Calculated properties

Formula, Symmetry, Case, Functional, Result, observed
MgNiFeSnSe4, Pmmm, -, r2SCAN+rVV10, calculated density 5.53 g cm⁻³; formation energy ΔEcp relative to the most competing phases 82 meV/atom; E_coh per atom 3.83 eV per atom; density of states at the Fermi level 0.37 per eV per atom, -
Pd14CoTh4Y, No. 12, -, r2SCAN meta-GGA, bulk modulus K 142 GPa, -
ZrPt4Al, I4/mmm, -, the RPA on formation and cohesion (on r2SCAN's orbitals), atomisation energy per atom within the random phase approximation (RPA) 6.33 eV per atom, -
BiAg5SeS3, No. 127, -, r2SCAN+rVV10, mean atomic volume 21 Å^3/atom, -
GaSe, C2/c, -, vdW-DF-cx, calculated min. direct gap 1.22 eV, "GaSe (phase not stated): smallest direct gap 2.02 eV (single crystal, 298 K)"
TiAlScO5, No. 55, -, r2SCAN meta-GGA, mean atomic volume 10 Å^3/atom, -
CuLaSiTe4, No. 40, -, r2SCAN+rVV10, calculated band gap Eg 0.8 eV, -
Ga2Ni4Ca, No. 136, "(301) face, no spin", r2SCAN meta-GGA, surface energy 1.5 J/m2, -
CuPdMg, No. 62, -, r2SCAN meta-GGA, mean atomic volume 15 Å^3/atom, -
InNbO3, Pbca, -, r2SCAN meta-GGA, magnetic moment 0.0 μ_B/atom, -
Rh2Sb, Pnma, -, r2SCAN meta-GGA, E_form -0.4 eV per atom, -
V4HfO6, No. 62, transition: Néel, "HSE06 fit to orders, Monte Carlo", Néel point from a fit to magnetic orders with the HSE06 hybrid functional 538 K, -
D88 pentavanadium trisilicide, -, no spin, r2SCAN meta-GGA, calculated band gap Eg 0.0 eV, "V5Si3 (I4/mcm): band gap 0 eV (metallic, no gap)"
NiLa3BSe7, No. 173, -, r2SCANh, Eg (r2SCANh) 1.99 eV; offset of the lowest direct bandgap above the fundamental bandgap with the r2SCANh hybrid functional 0.16 eV, -
Mn2TiC, No. 139, "double counting: fixed, bands: r2scan, kelvin: 600", "r2SCAN+DMFT at 600 K with a fixed double counting, paramagnetic", PM-state E_gap (DMFT) 0.0 eV; largest instantaneous local magnetic moment along one axis from DMFT 2.27 μB, -
FeMnYB2, No. 119, -, r2SCAN meta-GGA, shear modulus μ 93 GPa; elastic modulus (E) 224 GPa, -
CuAg3F6, No. 14, -, HSE06 hybrid DFT, magnetic moment 0.0 μ_B/atom, -
beryllium silicon nitride, No. 115, -, r2SCAN meta-GGA, E_form -1.4 eV per atom, -
VNbSrNaO6, No. 43, -, r2SCAN meta-GGA, mean atomic volume 12 Å^3/atom, -
ZrCO4, I41/amd, -, r2SCAN+rVV10, mean atomic volume 9 Å^3/atom, -
GeSb2Se5, No. 14, -, r2SCAN+rVV10, mean atomic volume 28 Å^3/atom, -
In2SnTe, Pmma, -, r2SCAN meta-GGA, calculated density 5.35 g cm⁻³; formation energy ΔEcp relative to the most competing phases 39 meV/atom; E_coh per atom 2.78 eV per atom; density of states at the Fermi level 0.10 per eV per atom, -
TiZr3B8, No. 191, -, r2SCAN meta-GGA, mean atomic volume 10 Å^3/atom, -
Al2Mg2O5, No. 55, -, r2SCAN meta-GGA, magnetic moment 0.0 μ_B/atom, -